At the ωB97M-V/SMD//B3LYP-D4 with no outer waters level, aqueous [Ni(CH2N5)(H2O)5]⁺ (octahedral, triplet, ligand bound by 1 ring N; ligand, in any protonation state: 5-aminotetrazolate) shows a q_IAO(Ni) of 1.38 e, an intrinsic atomic orbital charge on the 5-aminotetrazolate ligand of -0.73 e, a mean IAO charge of the aqua ligands of 0.07 e, an IAO partial charge of the most positively charged hydrogen atom of 0.434 e and a net spin population (α − β) on Ni of 1.77.

At the r²SCAN level, an In atom (bonded to 6 O; 3.63 Å from the defect) at an O vacancy (charge 0; the missing O was bonded to 3 In; nearest metals In at 1.8 Å, In at 1.8 Å, In at 3.0 Å, In at 3.2 Å and In at 3.5 Å) in amorphous multicomponent oxide with In, Ga and Zn cations in a mole ratio of 10:1:1 (remark: not checked against measurements; a learned potential made the glass; with the core hole its sign may differ) shows a ΔE_B(In 1s, initial state) with respect to the pristine-film In average of -0.06 eV and an initial-state In 1s core-level binding energy shift relative to the same atom in the defect-free structure of -0.02 eV.

At the r²SCAN+rVV10//rev-vdW-DF2 level, the decomposition of surface-bound CH3CO to surface-bound CH2CO and H on Ir(111) with 15.5 coadsorbed Zn atoms per nm² (1.03 nm² cell) (remark: not checked against measurements) shows a reaction energy with each species adsorbed separately of 0.97 eV.

At the a collision-limit estimate on PBE0-D3(BJ) level, the gas-phase reaction ZnH(SMe) → ZnH + SMe (remark: not checked against measurements) shows a log10 of the upper-bound first-order rate constant (s⁻¹) in the high-pressure limit at 200 °C of -18.1, a log10 of the upper-bound first-order rate constant (s⁻¹) in the high-pressure limit at 300 °C of -12.0 and a log10 of the upper-bound first-order rate constant (s⁻¹) in the high-pressure limit at 400 °C of -7.7.

According to r²SCAN + T-matrix and Boltzmann transport, Si(Zn) in rhombohedral ZnInGaO4 (R3m) (ordered model, charge +2, no free-carrier scattering, 1e20 defects/cm³, averaged over directions) (remark: this method missed its lab check on dopants that give free carriers; the defect's scattering is probably a little low; the real, disordered material conducts heat much less well) has a lattice thermal conductivity at room temperature with defect scattering from force-constant changes only of 18.1 W/(m·K).

At the LDA level, polar orthorhombic (Pca21) Hf0.5Zr0.5O2 with Gd on 12.5% of the cation sites and Nb on 12.5% of the cation sites (stress-free, one quasi-random Hf12Zr12Gd4Nb4O64 cell, uniform polarization reversal with the polar and spacer layers swapping roles) (remark: the same calculation in r2SCAN+rVV10 missed its lab check; real films switch at far lower fields) shows an intrinsic E_c from the steepest slope of the path (forward) of 8.3 MV/cm and a homogeneous-switching coercive field from the path's steepest slope, backward of 11.1 MV/cm.

At the HSE06 on r²SCAN+rVV10 geometries level, (Sc, Nb)-codoped t-ZrO2 (P42/nmc) with dopants on 3.12% and 3.12% of cation sites, respectively (stress-free, one quasi-random Zr30ScNbO64 cell) (remark: not checked against measurements) shows a calculated E_g (counting any defect levels) of 4.96 eV.

At the ωB97M-V/SMD//B3LYP-D4 level, the aqueous oxidation of the Si-H bond of SiH-H on an edge of a ten-atom cage cut from silicon and capped with H, as on a (100) face (a cluster model of silicon) by HO2⁻ (3 further explicit waters, etchant at 1 mol/L, multistep oxidation) (remark: this method missed its lab check) shows an electronic energy of the reactant complex relative to the isolated reactants of -32.9 kJ mol⁻¹, a relative electronic energy of TS1 (Si–O bond forming, separated reactants = 0) of -22.4 kJ mol⁻¹, a relative electronic energy of the adduct intermediate (separated reactants set to zero) of -49.2 kJ mol⁻¹ and an E_elec(PC) rel. to isolated reactants of -481.8 kJ mol⁻¹.

According to r²SCAN+rVV10, one Ga atom on free-standing pristine monolayer 1T-HfSe2 (remark: not checked against measurements; may not be converged) has a permeation barrier across the sheet, referenced to the landing site of 3.56 eV.

According to optB88-vdW//rev-vdW-DF2, CH3O* → HCHO* + H* on Ru/Si-terminated RuSi(110) with the CsCl structure (remark: the same calculation in rev-vdW-DF2 missed its lab check) has an E_TS − E_IS, with the adsorbed reactant as initial state of 1.20 eV.

According to ωB97M-V/C-PCM//B3LYP-D4, Si–O bond scission by water in the low-k SiOCH cluster model Si(CH3)3–OSiH3 under aqueous conditions (3 further explicit waters, in pure water, direct path with no adduct) (remark: this method missed its lab check; the change with temperature is unreliable) has a log10 of the Eyring rate constant per bond (s⁻¹) in pure water at 80 °C of -12.5 and a log10 of the Eyring rate constant per bond (s⁻¹) in pure water at 160 °C of -9.3.

At the r²SCAN level, the C11b MoSi2(110) / about 10 Å of melt-quenched TaN / C11b MoSi2(110) junction (the lowest in energy of 3 small samples, listed from the bottom up, close-packed rows parallel) (remark: a learned potential made the glass) shows an average Bader charge of N atoms in the interlayer of -1.70 e and an average Bader charge of Ta atoms in the interlayer of 1.76 e.